Computed values

[r2SCAN] antimony-doped diamond (Fd-3m, 3.12% of C sites substituted, 5.5×10²¹ cm⁻³), neutral dopants arranged periodically, cell fixed to the undoped r2SCAN cell (remark: not checked against measurements): Δ_SOC(E_F − E_C) for the undoped host with rigid bands at the same electron concentration n = 0.000 eV
[r2SCAN] rutile GeO2 (P42/mnm) with F on 3.12% of the O sites (2.2×10²¹ cm⁻³), periodic array of neutral dopants, at the undoped r2SCAN lattice (remark: not checked against measurements): Δ_SOC(E_F − E_C) for the undoped host with rigid bands at the same electron concentration n = 0.000 eV
[r2SCAN] I-doped In2O3 (Ia-3, 4.8×10²⁰ cm⁻³, 1.04% of O sites substituted), neutral dopants arranged periodically, cell fixed to the undoped r2SCAN cell (remark: not checked against measurements): Δ_SOC(E_F − E_C) for the undoped host with rigid bands at the same electron concentration n = -0.001 eV
[r2SCAN] rutile GeO2 (P42/mnm) with Sb on 2.08% of the Ge sites (7.5×10²⁰ cm⁻³), periodic array of neutral dopants, at the undoped r2SCAN lattice (remark: not checked against measurements): Δ_SOC(E_F − E_C) for the undoped host with rigid bands at the same electron concentration n = 0.000 eV
[r2SCAN] GaAlAs2 (P-4m2) with Be on 6.25% of the Ga sites (6.8×10²⁰ cm⁻³), ordered alloy, periodic array of neutral dopants, at the undoped r2SCAN lattice (remark: not checked against measurements): difference in Fermi level depth in the valence band (with SOC minus without, undoped host, rigid bands, equal hole count) = 0.087 eV
[r2SCAN] Si3Ge (P-4m2) doped with antimony to 3.8×10²⁰ cm⁻³ (1.04% of the silicon sites), ordered alloy, periodic neutral dopants, 2Si+2Ge neighbor site, undoped r2SCAN lattice parameters, site sym. mm2 (remark: not checked against measurements; another form is close in energy, and other methods may prefer it): Δ_SOC(E_F − E_C) for the undoped host with rigid bands at the same electron concentration n = -0.001 eV
[r2SCAN] CdTe:As (F-43m, N_As = 4.5×10²⁰ cm⁻³, 3.12% of Te sites), neutral dopants in a periodic supercell, undoped r2SCAN+rVV10 lattice parameters (remark: not checked against measurements): difference in Fermi level depth in the valence band (with SOC minus without, undoped host, rigid bands, equal hole count) = 0.107 eV
[r2SCAN] GaSb:Mg (F-43m, N_Mg = 5.5×10²⁰ cm⁻³, 3.12% of Ga sites), neutral dopants in a periodic supercell, undoped r2SCAN+rVV10 lattice parameters (remark: not checked against measurements): difference in Fermi level depth in the valence band (with SOC minus without, undoped host, rigid bands, equal hole count) = 0.173 eV
[r2SCAN] InN (P63mc) with C on 2.78% of the In sites (8.9×10²⁰ cm⁻³), periodic array of neutral dopants, at the undoped r2SCAN lattice, site symmetry m (remark: not checked against measurements): Δ_SOC(E_F − E_C) for the undoped host with rigid bands at the same electron concentration n = -0.002 eV
[r2SCAN] GaAlAs2 (P-4m2) doped with magnesium to 6.8×10²⁰ cm⁻³ (6.25% of the aluminum sites), ordered alloy, periodically repeated neutral dopants, lattice constants fixed at the undoped r2SCAN values (remark: not checked against measurements): difference in Fermi level depth in the valence band (with SOC minus without, undoped host, rigid bands, equal hole count) = 0.087 eV